{"formula": "beta-trisilicon tetranitride", "sg": "P63/m, No. 176", "case": "Si antisite on the N site paired with a Hf atom occupying a Si lattice site (SiN–HfSi), charge -2, spin 1/2, on the N site with 3 Si at a mean 1.74 Å, about C1 symmetry, nucleus: Si with 4 N at 1.70 to 1.75 Å, 5.11 Å from the atom with the most spin", "xc": "r2SCAN on HSE06 geometries", "remark": "the isotropic part lacks core polarization", "isotropic ²⁹Si hyperfine coupling a [MHz]": -7.21, "axial ²⁹Si hyperfine coupling b (A∥ = a + 2b) [MHz]": -1.12}
{"formula": "4H-carborundum", "case": "vanadium atom occupying a Si lattice site paired with an As atom occupying a Si lattice site, 4H polytype, charge 0, spin 1, on the hexagonal site of Si and the quasi-cubic site of Si, about Cs symmetry, nucleus: Si with 4 C at 1.83 to 1.91 Å, 3.1 Å from the atom with the most spin, mean of 2 alike", "xc": "PBEsol on HSE06 geometries", "remark": "the isotropic part lacks core polarization", "isotropic ²⁹Si hyperfine coupling a [MHz]": -18.7, "axial ²⁹Si hyperfine coupling b (A∥ = a + 2b) [MHz]": -0.91}
{"formula": "hafnon (hafnium(IV) silicate)", "case": "N atom occupying an O lattice site paired with an Al atom occupying a Si lattice site (NO–AlSi), charge +3, spin 1/2, about C1 symmetry, nucleus: Si with 4 O at 1.62 to 1.64 Å, 3.02 Å from the atom with the most spin", "xc": "r2SCAN on HSE06 geometries", "remark": "the isotropic part lacks core polarization", "isotropic ²⁹Si hyperfine coupling a [MHz]": -0.15, "axial ²⁹Si hyperfine coupling b (A∥ = a + 2b) [MHz]": -0.48}
{"formula": "diamond cubic elemental silicon", "case": "Cr interstitial paired with a substitutional Au atom (Cr_i–Au_Si), charge -1, spin 2, about Cs symmetry, nucleus: Si with 4 Si at 2.32 to 2.36 Å, 4.83 Å from the atom with the most spin", "xc": "HSE06", "remark": "sensitive to the k-mesh; the isotropic part lacks core polarization", "isotropic ²⁹Si hyperfine coupling a [MHz]": -13.7, "axial ²⁹Si hyperfine coupling b (A∥ = a + 2b) [MHz]": -0.74}
{"formula": "zinc-blende Si0.5Ge0.5", "sg": "F-43m, No. 216", "case": "Cr atom occupying a Si lattice site (CrSi), an ordered alloy, charge 0, spin 1, about Td symmetry, nucleus: Si with 4 Ge at 2.40 Å, 6.79 Å from the atom with the most spin, mean of 12 alike", "xc": "DD-PBE0 on HSE06 geometries", "remark": "may be spin-contaminated; the isotropic part lacks core polarization", "isotropic ²⁹Si hyperfine coupling a [MHz]": -0.71, "axial ²⁹Si hyperfine coupling b (A∥ = a + 2b) [MHz]": 0.06}
{"formula": "Si2N2O", "sg": "Cmc21", "case": "P on Si's site next to P on Si's site, charge -1, spin 1/2, about C1 symmetry, nucleus: Si with 1 O at 1.62 Å and 3 N at 1.71 to 1.74 Å, 2.63 Å from the atom with the most spin", "xc": "PBEsol on HSE06 geometries", "remark": "this charge is never the stable one; the isotropic part lacks core polarization", "isotropic ²⁹Si hyperfine coupling a [MHz]": -11.7, "axial ²⁹Si hyperfine coupling b (A∥ = a + 2b) [MHz]": -1.49}
{"formula": "α-quartz silicon(IV) oxide", "case": "Li interstitial paired with a Hf atom occupying a Si lattice site (Li_i–Hf_Si), charge 0, spin 1/2, about C2 symmetry, nucleus: Si with 4 O at 1.60 to 1.63 Å, 3.17 Å from the atom with the most spin, mean of 2 alike", "xc": "DD-PBE0 on HSE06 geometries", "remark": "this charge is never the stable one; the isotropic part lacks core polarization", "isotropic ²⁹Si hyperfine coupling a [MHz]": 1.00, "axial ²⁹Si hyperfine coupling b (A∥ = a + 2b) [MHz]": 0.23}